Task: estimate the HSE06 result for monoclinic Y2Sc2Se3S in Pm (-3% (001) biaxial strain).
Answer: lowest optical phonon at the zone centre (negative if imaginary) 103.5 cm⁻¹